Computed values

compound  space group  system  functional  result
La₆Ir₄Pd  I4̄2m  Mössbauer signal from 193Ir nuclei  r²SCAN  δ(Ir) relative to metallic Ir 2.59 mm/s
ScTi₂InC  P4/mmm  -  r²SCAN  reflectance at 450 nm 57 %; reflectance at 550 nm 50 %; reflectance at 633 nm 47 %; reflectance at 650 nm 47 %
La₆Pd₂Al  Immm  -  r²SCAN  maximum ρλ over the transport axes 30.4 ×10⁻¹⁶ Ω m²
V2MoCo9  R3m  -  r²SCAN  N_3d(EF) of V in states/(eV·V atom) 0.21; N_4d(EF) of Mo in states/(eV·Mo atom) 0.21; N_3d(EF) of Co in states/(eV·Co atom) 0.71
SrCaZn2  Pmc21  -  r²SCAN  plasma frequency 3.67 eV; rms Fermi velocity ⟨v_F²⟩^(1/2) 4.64 ×10⁵ m/s; interconnect figure of merit ρλ 18.8 ×10⁻¹⁶ Ω m²; smallest intraband plasma frequency 2.46 eV; ħω_p (max) 5.19 eV; resistivity scaling figure of merit ρλ for the best axis 10.4 ×10⁻¹⁶ Ω m²
LiBaCeBr₆  P3̄1c  -  r²SCAN+U  valence-band separation Ev1 − Ev2 within the VBM spin channel 0.00 eV; energy distance to the opposite-spin VBM 1.40 eV
BiPd₂O₄  I4₁/a  -  r²SCAN  Bi 6s orbital occupancy per atom 1.8; occupied Bi 6s band centre relative to EF -9.13 eV; Bi 6p orbital occupancy per atom 1.2; occupied Bi 6p band centre relative to EF -4.75 eV; Pd 4d orbital occupancy per atom 8.4; occupied Pd 4d band centre relative to EF -2.94 eV
Li2MgSi  P-43m  -  HSE06  calculated energy band gap 0.5 eV
Ca₃AuAl₃Sn₂  P6̄2m  -  r²SCAN  Au 5d orbital occupancy per atom 9.6; occupied Au 5d band centre relative to EF -5.54 eV; Al 3p orbital occupancy per atom 2.5; occupied Al 3p band centre relative to EF -3.34 eV; Sn 5s orbital occupancy per atom 1.5; occupied Sn 5s band centre relative to EF -7.66 eV
SrPdCuSb₂  P4/nmm  -  r²SCAN  interband contribution to ε2 at 0.5 eV 68; interband contribution to ε2 at 0.75 eV 31; interband contribution to ε2 at 1 eV 22; interband contribution to ε2 at 1.25 eV 15; interband contribution to ε2 at 1.5 eV 8.6; interband contribution to ε2 at 2 eV 4.8
CrPd3Cu  C2/c  -  r²SCAN  net magnetic moment μ 0.0 μ_B/atom
Ca₃SiN₃F  C2/c  -  r²SCAN  elastic stiffness constant C46 -2.0 GPa